Calculated properties

Crystal & Symmetry & System & Functional & Remark & Result \\
\hline
anatase TiO$_2$ & I4$_1$/amd & chromium atom occupying a titanium lattice site, charge +2, spin 1, about Cs symmetry, nucleus: O with 1 Cr at 1.87 Å and 2 Ti at 2.00 to 2.01 Å, 1.87 Å from the atom with the most spin, mean of 2 alike & DFT-HSE06 & a lower, rearranged state exists; the ground state is unsure & principal component of A(¹⁷O) with the smallest absolute value -2.84 MHz; oxygen-17 hyperfine interaction tensor eigenvalue with the middle absolute value 2.91 MHz; ¹⁷O HFC principal value A$_{ii}$ (greatest in magnitude) -15.6 MHz; core contribution to the ¹⁷O Fermi contact term 4.84 MHz \\
MoO$_2$I$_2$* → MoOI$_2$* + O* on Mo(321) already carrying 12.6 × 10¹⁴ NH/cm² & - & lateral cell area: 1.11 nm² & harmonic transition-state theory on r2SCAN+rVV10//rev-vdW-DF2 & the same calculation in rev-vdW-DF2 missed its lab check on clean surfaces' barriers; it may split as it lands; the barrier may be too high, as the path starts above the reactants' lowest state; the layer rearranges into a higher form than its reference, and a lower one may exist; may be too fast, as any rise to the separated fragments isn't counted & log10 of the forward rate constant in s⁻¹ at 200 °C 0.5; log10 of the forward rate constant in s⁻¹ at 300 °C 2.5; log10 of the forward rate constant in s⁻¹ at 400 °C 3.9 \\
thermal ALD of Ru on Ru(10-15) from Ru(cymene)(chd), then O3 & - & doses: 10 Pa for 2 s then 100 Pa for 10 s, with 5 s purges, chd: 1,3-cyclohexadiene, cymene: p-cymene & a mean-field microkinetic model on RPBE//rev-vdW-DF2 (worse than guessing on published processes) & this model missed its lab check; every site acts as a step edge in the model; the precursor already loosens a ligand as it lands; the model has no sink for the precursor's carbon, so any that stays limits growth; saturation is unsure, as dense layers rebuild the surface; unlimited, CVD-like growth from an endless supply of gas & net Ru loading per cycle at T = 300 °C 49000 atoms/nm² \\
gaseous NbOBr2 & - & name: dibromooxoniobium & binary-encounter-Bethe (BEB) theory on G0W0 levels//ωB97X-D3(BJ) & not checked against measurements & total electron-impact ionization cross section at the peak 14.2 Å²; electron ionization (EI) cross-section peak energy 68 eV \\
hydroxylated α-Al2O3(0001), with 15.3 bridging OH per nm² & - & Al atom (bonded to 3 N, and to O of the surface) of intact adsorbed Al(NMe2)3, coverage 0.73 per nm² & PBEsol ΔSCF on r2SCAN+rVV10 geometries & its lab check passed, but had no case like this & Al 2p3/2 binding energy shift relative to the substrate peak -0.02 eV \\
the gas-phase silylation SiH2I2 + SiH2Cl2 → SiHCl2SiHI2 + H2 & - & - & ωB97X-D3(BJ) & - & reaction entropy change ΔS at 298 K and a pressure of 1 bar -41.8 J/(mol K); ZPE contribution to the enthalpy of reaction -14.6 kJ mol⁻¹ \\
a-InGaZnO (In:Ga:Zn = 3:1:1) & - & In atom (bonded to 6 O at 2.09 to 2.34 Å), quenched, defect-free, sample ID 7 & LAK on r2SCAN geometries & such values missed their lab check, which had only other elements; a learned potential made the glass & C_Q (e²qQ/h) of ¹¹⁵In -176 MHz \\
adsorbed C atom on RuAl(110) with mixed Al–Ru termination & - & - & rev-vdW-DF2 & - & shortest C–Ru bond length between adsorbate and surface 1.85 angstrom; shortest C–Al bond length between adsorbate and surface 2.43 angstrom \\
amorphous SiO$_2$ with a surface OH concentration of 4.1 × 10¹⁴ cm⁻² & - & etch step (*O)SiF3 + HCl(g) + NH3(g) → *OH + NH3(g) + SiClF3(g) (HCl breaking the last Si-O back bond, with NH3 as the proton's relay; once the site has reacted with 2 HF), Si site with initial Si-F bond lengths of 1.56, 1.57 and 1.57 Å and Si-O of 1.60 Å, cleavage of the 1.60 Å bond, 1.45 nm² surface cell & HSE06-D3(BJ)//r2SCAN+rVV10 with a ωB97M-V cluster correction & not checked against measurements; one patch of a glass that a learned potential made; one site of one small amorphous model; the product is barely a minimum; the surface is metastable, as it has a lower form & relative energy of the adsorbed product state (separated reactants = 0) -0.34 eV; product desorption energy (total for both gas molecules) 0.71 eV \\
wurtzite GaN & - & zinc–sulfur complex (Zn$_{Ga}$–S$_{N}$), charge 0, atom: S with 3 Ga at 2.23 to 2.24 Å and 1 Zn at 2.27 Å, part of the defect & r2SCAN ΔSCF & such values missed their lab check, which had only other elements & S 2p core-level binding energy shift relative to substitutional S on the N site in charge state +1 -0.70 eV; initial-state term of ΔE$_B$(S 2p) (reference: S on the N site, defect charge +1) -0.73 eV; final-state contribution to the S 2p core-level shift relative to S on the N site in charge state +1 0.03 eV \\
m-ZrO$_2$ & - & strontium–chlorine complex (Sr$_{Zr}$–Cl$_{O}$), charge -2, spin 1/2, on the O site with 3 Zr at a mean 2.09 Å, about C1 symmetry, nucleus: Zr with 7 O at 2.06 to 2.30 Å, 3.09 Å from the atom with the most spin & DD-PBE0 on HSE06 geometries & - & atomic spin population (Voronoi partitioning) 0.189 electrons \\
N migration along the Σ9 (114)[1-10] symmetrical tilt grain boundary in fcc Rh & - & - & RPBE & the same calculation in r2SCAN missed its lab check & Q along [1-10] (formation + migration) 0.97 eV; Q along [22-1] (formation + migration) 1.78 eV; activation energy difference relative to bulk diffusion, along the easiest direction -0.17 eV; minimum Q$_{gb}$ plus segregation energy, relative to lattice diffusion -1.25 eV \\
Ti$_2$N & P4$_2$/mnm & solute Zn atoms, chemical potentials bounded by the elemental phases or spontaneous vacancy formation, competing compounds not considered & PBEsol on r2SCAN geometries & the same calculation in r2SCAN missed its lab check & Q (V_Ti mechanism, equilibrium, Ti-rich, from the most stable site) 6.07 eV; equilibrium activation energy for diffusion by the Ti vacancy mechanism, relative to its most stable site (N-rich limit) 3.83 eV \\
shorted MIM capacitor with a wurtzite Al$_{0.67}$Sc$_{0.33}$N(0001) dielectric and Mo(110) electrodes & - & 8 cation planes thick, ordered alloy with zigzag chains of the rarer cation, bcc Mo strained to fit the film, abrupt single-domain model, with Al in place of the metal of the electrode's first plane at its top interface & LDA on r2SCAN+rVV10 geometries & not checked against measurements; an electrode reconstructed; such voltages were far off in lab checks, mostly with the wrong sign & internal bias voltage at zero displacement field (top minus bottom electron barrier height) -0.22 V \\
amorphous In-Ga-Zn oxide (In:Ga:Zn = 1:3:2) & - & H atom (neighbours Ga at 1.60 Å (which has 3 O), In at 2.00 Å (4 O); nearest O at 2.51 and 2.65 Å) at an O vacancy holding one H (charge -1; as H on metal; the missing O was bonded to 2 In, 1 Ga and 1 Zn; nearest metals Ga at 2.1 Å, In at 2.2 Å, Zn at 2.2 Å, In at 2.4 Å and Zn at 3.2 Å) & HSE06 on r2SCAN geometries & such values missed their lab check, which had only other elements; a learned potential made the glass; it may ionize in a larger cell; metals trap two of the electrons, and in HSE06 such forms are almost never as stable as charge +1 & nuclear quadrupole coupling constant C_Q of ²H 0.086 MHz; quadrupolar asymmetry 0.14 \\
ordered In$_{0.5}$Ga$_{0.5}$As & - & As PKA, zinc blende with CuAu-type ordering, coordination 2 Ga + 2 In, 144-atom supercell, 0 K, kick ≈3° away from [1-11] and 5° from the closest bond, trajectory passing 0.2 Å from the Ga atom 2.5 Å in front & r2SCAN molecular dynamics & not checked against measurements; from the kinematics of one head-on collision with a free atom & kinematic threshold energy E$_{th}$ of incident Xe ions for any lasting lattice damage 10.3 eV; electron beam energy threshold for any lasting displacement damage 259 keV \\
reaction 2 Ni(EtCp)2(g) + SiH2I2(g) → Ni2Si(s) + 4 cyclo[C(CHCH3)CHCHCHCH](g) + 3 H2(g) + I2(g) & - & - & rev-vdW-DF2 & this method missed its lab check, putting depositions too far uphill & E$_{elec}$(products) − E$_{elec}$(reactants) 2.40 eV; Δ$_r$G at 200 °C, p$_i$ = 1 bar for every gas -1.50 eV; Δ$_r$G at 300 °C, p$_i$ = 1 bar for every gas -2.18 eV; Δ$_r$G at 400 °C, p$_i$ = 1 bar for every gas -2.87 eV \\
a single Zr adatom at a close-packed step of Cu(100) & - & - & transition-state theory on r2SCAN+rVV10 & this method missed its lab check on barriers; the adatom is metastable, as it's lower once it enters or rearranges the surface & k$_{edge}$ per path for hopping along the step foot (T = 25 °C) 3.6e+07 s⁻¹; k$_{edge}$ per path for hopping along the step foot (T = 100 °C) 3.4e+08 s⁻¹; k$_{edge}$ per path for hopping along the step foot (T = 250 °C) 4.5e+09 s⁻¹; k$_{edge}$ per path for hopping along the step foot (T = 400 °C) 1.9e+10 s⁻¹ \\
aqueous oxidation of the Si-B bond of SiH2(OH)-BH3⁻ (a cluster model of boron-doped silicon) by peracetic acid with HF & - & 3 additional explicit water molecules, 1 M preassociated etchant, single-step oxidation & PBE0-D3(BJ)/SMD//B3LYP-D4 & this method missed its lab check & Gibbs free energy of the reactant complex relative to the separated reactants at 25 °C 11.9 kJ mol⁻¹; ΔG‡ relative to separated reactants (Si-O and B-O forming, Si-B and O-O breaking, 25 °C) 80.1 kJ mol⁻¹; product-complex free energy at 25 °C, referenced to the free reactants -465.0 kJ mol⁻¹ \\
the gas-phase abstraction Si(OCH3)4 + OH → Si(OCH2)(OCH3)3 + H2O & - & - & r2SCAN-D4//ωB97X-D3(BJ) & - & enthalpy of reaction at 298 K -92.6 kJ mol⁻¹ \\
OH- and H-passivated Ge(100)-2×1 (one of each per dimer, OH lining one side of the row and H the other) & - & Si atom (in SiH2; bonded to 2 H, and to O and Ge of the surface) of reacted Si2H6 (split into H3OSi (with OH from the slab, on Ge) and H4Si (with no bond to the surface)), surface coverage 0.78 nm⁻² & PBEsol ΔSCF on r2SCAN+rVV10 geometries & not checked against measurements; other products may be lower & Si 2p3/2 XPS chemical shift referenced to the Si atom bonded to Si and 3 H in the free Si$_2$H$_6$ molecule -1.09 eV \\
amorphous In2O3 & - & O atom (bonded to 3 In; to 4 In without the defect; 1.66 Å from the defect) at an O vacancy (charge +2; the missing O was bonded to 3 In; nearest metals In at 2.3 Å, In at 2.4 Å, In at 3.3 Å, In at 3.4 Å and In at 4.0 Å) & DFT-r2SCAN & not checked against measurements; a learned potential made the glass; includes a lasting rearrangement of the glass; without the cell's charged background, about 0.2 eV higher per unit of positive charge; with the core hole its sign may differ & O 1s binding energy shift without final-state effects, relative to the O average in the defect-free film -0.06 eV; initial-state ΔBE(O 1s) vs. the same atom without the defect 0.19 eV \\
the reaction cyclo[CH(O)CH2CH2CHCHCH2CH2CH]* → cod* + O* on Ir(100) & - & cod: 1,5-cyclooctadiene & rev-vdW-DF2 & not checked against measurements & reaction energy for separately adsorbed reactants and products -0.53 eV \\
diamond cubic Si & Fd-3m & Pt on Si's site next to interstitial Na, charge +1 & DFT-r2SCAN & such values missed their lab check; the ground state's spin is unsure; one k-point can split like atoms by about 0.3 eV; the frozen core may make Si's shifts 10 to 20% too large & initial-state chemical shift of the silicon 2p binding energy for one atom 4.0 Å from the centre of the defect, referenced to the perfect lattice 0.32 eV; initial-state chemical shift of the silicon 2p binding energy for one atom 4.1 Å from the centre of the defect, referenced to the perfect lattice 0.39 eV; Si 2p ΔBE (initial state, defective minus perfect crystal, 2-atom average at 4.8 Å from the defect center) 0.29 eV \\